Simulation summary

Within HISS, Zn-on-Hf substitutional defect near the amorphous HfO$_{2}$/amorphous In$_{3}$GaZn$_{2}$O$_{8}$ heterointerface (a-HfO$_{2}$ side, 1.7 Å from interface 2, site with 6 O nearest neighbors) (remark: one site in one model; a metastable level in HSE06; not converged with the cell's size; the same calculation in HSE06 missed its lab check) is found to have a (-1/-2) charge transition level above the VBM of amorphous In$_{3}$GaZn$_{2}$O$_{8}$ of 1.91 eV.